Computed values

We ran DFT (r2SCAN) on rock-salt ZnO (Fm-3m) and found that its electron density of states mass is 0.22 m_e, its effective density of conduction states at 300 K is 2.6e+18 per cm³, its hole mass is 0.95 m_e, its hole density of states mass is 9.1 m_e, its effective density of valence states at 300 K is 6.8e+20 per cm³ and its distance to the next valence band is 0.00 eV. Experimentally, ZnO (wurtzite, P63mc) has a hole mass of 0.59 m_e.

When FrGeF5 (Imma, no. 74) is calculated with DFT (r2SCAN), the electron density of states mass is 0.58 m_e, the effective density of conduction states at 300 K is 1.1e+19 per cm³, the distance to the next conduction band is 2.59 eV, the hole mass is 13 m_e, the hole density of states mass is 15 m_e and the effective density of valence states at 300 K is 1.4e+21 per cm³.

We ran r²SCAN+U+rVV10 on MnGa2I4Br4 (C2/m, no. 12) and found that its electron density of states mass is 1.3 m_e, its effective density of conduction states at 300 K is 3.8e+19 per cm³, its distance to the next conduction band of its spin is 0.40 eV, its hole mass is 6.1 m_e, its hole density of states mass is 12 m_e and its effective density of valence states at 300 K is 1.1e+21 per cm³.

When CsCuAuBr6 (P1, no. 1) is calculated with r²SCAN+rVV10, the electron density of states mass is 9.5 m_e, the effective density of conduction states at 300 K is 7.4e+20 per cm³, the distance to the next conduction band of its spin is 0.33 eV, the distance to the conduction bottom of the other spin is 0.37 eV, the hole mass is 5.4 m_e and the hole density of states mass is 5.5 m_e.

When Na3Sr3Sb2P (P-62m, no. 189) is calculated with r²SCAN+rVV10, the electron density of states mass is 0.53 m_e, the effective density of conduction states at 300 K is 9.8e+18 per cm³, the distance to the next conduction band is 0.14 eV, the hole mass is 0.38 m_e, the hole density of states mass is 0.72 m_e and the effective density of valence states at 300 K is 1.5e+19 per cm³.

We ran r²SCAN+rVV10 on C10H2Cl4F3NO2 (P-1) and found that its electron density of states mass is 11 m_e, its effective density of conduction states at 300 K is 8.7e+20 per cm³, its distance to the next conduction band is 0.00 eV, its hole mass is 6.3 m_e, its hole density of states mass is 7.6 m_e and its effective density of valence states at 300 K is 5.3e+20 per cm³.

When Na3AlTe3 (P21/c) is calculated with r²SCAN+rVV10, the electron density of states mass is 2.3 m_e, the effective density of conduction states at 300 K is 8.7e+19 per cm³, the distance to the next conduction band is 0.00 eV, the hole mass is 1.5 m_e, the hole density of states mass is 2.4 m_e and the effective density of valence states at 300 K is 9.5e+19 per cm³.

When LiCa2Zn2P3 (P6_3/mmc, no. 194) is calculated with DFT (r2SCAN), the electron density of states mass is 0.61 m_e, the effective density of conduction states at 300 K is 1.2e+19 per cm³, the distance to the next conduction band is 0.00 eV, the hole mass is 0.47 m_e, the hole density of states mass is 0.74 m_e and the effective density of valence states at 300 K is 1.6e+19 per cm³.